We ran transition-state theory on rev-vdW-DF2//r2SCAN+rVV10 on the reaction O-[C3H9Si]* + Hf(NMe2)4 → O-Hf(NMe2)3* + [C3H9Si]NMe2 (Hf(NMe2)4 = tetrakis(dimethylamido)hafnium) at a full inhibitor layer of (dimethylamino)trimethylsilane (bound by SiMe3(NMe2) + H* → SiC3H9* + C2H7N; 3.1 per nm²) on hydroxylated monoclinic HfO2(-111), with 2.3 terminal OH and 2.3 bridging OH per nm² (1.31 nm² cell, gas at 10 Pa) (remark: not checked against measurements; from a constrained structure, not a true saddle; the final products' energy is unknown; with estimated vibrations) and found that its log10 of the net rate per site in s⁻¹ at 150 °C, ignoring competing reactions is -46.9, its log10 of the net rate per site in s⁻¹ at 250 °C, ignoring competing reactions is -39.6 and its log10 of the net rate per site in s⁻¹ at 350 °C, ignoring competing reactions is -34.6.

We ran transition-state theory on rev-vdW-DF2//r2SCAN+rVV10 on H2O adsorbed on a full inhibitor layer of butanethiol (bound by BuSH + OH* → C4H9S* + H2O; 3.8 per nm²) on native-oxide model for ruthenium consisting of a disordered RuO2 layer on Ru(0001) with 3.8 OH per square nanometre (supercell area of 1.57 nm²) (remark: r2SCAN+rVV10 missed its lab check on layers' densities and losses; its electronic state is in doubt; one patch of a glass that a learned potential made) and found that its Arrhenius parameter E_a of molecular desorption at 250 °C is 0.66 eV, its 150 °C rate constant for desorption as the intact molecule, as log10(k/s⁻¹) is 9.5, its 250 °C rate constant for desorption as the intact molecule, as log10(k/s⁻¹) is 11.0, its 350 °C rate constant for desorption as the intact molecule, as log10(k/s⁻¹) is 12.0 and its 450 °C rate constant for desorption as the intact molecule, as log10(k/s⁻¹) is 12.7.

When diethylzinc adsorbed on a full inhibitor layer of (dimethylamino)trimethylsilane (bound by SiMe3(NMe2) + H* → SiC3H9* + C2H7N; 2.7 per nm²) on a-Al2O3 (7.2 OH/nm²) (supercell area of 1.11 nm²) is calculated with HSE06-D3(BJ)//r2SCAN+rVV10 (remark: not checked against measurements; one patch of a glass that a learned potential made; the slab has a lower form), the adsorption energy of the intact molecule, negative when bound is -0.79 eV.

When MoO2Cl2 adsorbed on a full inhibitor layer of iodoethane (bound by EtI → C2H5* + I*; 1.7 per nm²), less one molecule per cell, on clean (100) surface of TiN (cell footprint 1.78 nm², gas pressure set to 10 Pa) is calculated with transition-state theory on rev-vdW-DF2//r2SCAN+rVV10 (remark: not checked against measurements; its electronic state is in doubt; the inhibitors move aside, over an unknown barrier; with estimated vibrations), the log10 of the fractional coverage of physisorbed or chemisorbed intact molecules in equilibrium with the gas at 400 °C, not counting reactions is 0.0.

When the reaction Ir(MeCp)(chd) → Ir(chd)* + MeCp* (Ir(MeCp)(chd) = (1,3-cyclohexadiene)(methylcyclopentadienyl)iridium) on clean (0001) facet of Ru (supercell area of 1.01 nm²) is calculated with optB88-vdW//r2SCAN+rVV10 (remark: not checked against measurements), the ΔE_rxn (separated reactants → adsorbed products, surface annealed) is -3.69 eV.

We ran HSE06-D3(BJ)//r2SCAN+rVV10 on bis(ethylcyclopentadienyl)ruthenium adsorbed on a full inhibitor layer of ethanol (bound by EtOH + OH* → C2H5O* + H2O; 3.4 per nm²), less one molecule per cell, on amorphous MoO3 with 4.1 OH per nm² (a model of molybdenum's native oxide) (1.46 nm² cell) (remark: not checked against measurements; one patch of a glass that a learned potential made; the adsorbed precursor is ionized, so this holds only at about one per cell) and found that its adsorption energy of the intact molecule, negative when bound is -1.28 eV.

When Mo(CO)6 adsorbed on Si(110) at 1 ML H coverage (one H on every top-layer Si) (supercell area of 1.25 nm²) is calculated with r2SCAN+rVV10 (remark: not checked against measurements), the adsorption energy of the intact molecule, negative when bound is -0.33 eV.

We ran r2SCAN+rVV10 on the reaction Si-H* + MoF6 → Si-MoF5* + HF on H-terminated Si0.5Ge0.5(100)-(2×1) (one H per dimer atom) (supercell area of 1.22 nm²) (remark: this method missed its lab check on barriers; a higher saddle may lie on the way; a structure isn't fully relaxed; one random arrangement of the alloy) and found that its transition-state energy referenced to the reactants at infinite separation is 0.50 eV.

We ran transition-state theory on rev-vdW-DF2//r2SCAN+rVV10 on the reaction [C4H10O3P]* + HfI4 → I* + [C4H10O3P]HfI3* at a full inhibitor layer of butylphosphonic acid (bound by BuPO3H2 → PC4H10O3* + ½ H2; 5.4 per nm²), less one molecule per cell, on clean (111) facet of Cu (cell footprint 1.48 nm², gas pressure set to 10 Pa) (remark: not checked against measurements; a lower path may exist; from a constrained structure, not a true saddle; the reference layer relaxed to a lower form; the top may be a constrained point on the way into the layer; with estimated vibrations) and found that its log10 of the net rate per site in s⁻¹ at 150 °C, ignoring competing reactions is -26.7, its log10 of the net rate per site in s⁻¹ at 250 °C, ignoring competing reactions is -21.8 and its log10 of the net rate per site in s⁻¹ at 350 °C, ignoring competing reactions is -18.5.

When the reaction C4H9S* → C4H8 + S* + H* at a full inhibitor layer of butanethiol (bound by BuSH → C4H9S* + ½ H2; 5.0 per nm²) on (2×1)-O/Mo(110) with 1/2 ML of O at 3-fold sites (supercell area of 1.82 nm²) is calculated with r2SCAN+rVV10, the r(H–O) for the bond formed, product structure is 0.96 Å.

When the reaction Mo(C6H6)(C6H6·H)* + H2 → Mo(C6H6·H)(H2)* + C6H6 (with the co-reactant's H-H bond parted) on amorphous Ta2O5 surface with 4.7 OH per nm², after Mo(C6H6)2 adsorption via H transfer from O-H* to a C6H6 ligand, giving O-Mo(C6H6)(C6H6·H)* (supercell area of 1.27 nm²) is calculated with rev-vdW-DF2//r2SCAN+rVV10 (remark: not checked against measurements; a lower path may exist; from a constrained structure, not a true saddle; one patch of a glass that a learned potential made; the slab has a lower form), the energy barrier with respect to the adsorbed state is 1.11 eV and the transition-state energy referenced to the reactants at infinite separation is 1.04 eV.

We ran transition-state theory on r2SCAN+rVV10 on the reaction O-H* + RuCpEt(CO)2 → O-Ru(C5H5)(CO)2* + C2H6 (RuCpEt(CO)2 = dicarbonyl(cyclopentadienyl)(ethyl)ruthenium) at a full inhibitor layer of acetic acid (bound by AcOH + OH* → C2H3O2* + H2O; 3.4 per nm²), less one molecule per cell, on a-SiO2 (4.1 OH/nm²) (cell footprint 1.45 nm², gas pressure set to 10 Pa) (remark: not checked against measurements; one patch of a glass that a learned potential made; the slab has a lower form; with estimated vibrations) and found that its log10 of the net rate per site in s⁻¹ at 150 °C, ignoring competing reactions is -12.3, its log10 of the net rate per site in s⁻¹ at 250 °C, ignoring competing reactions is -10.2 and its log10 of the net rate per site in s⁻¹ at 350 °C, ignoring competing reactions is -8.7.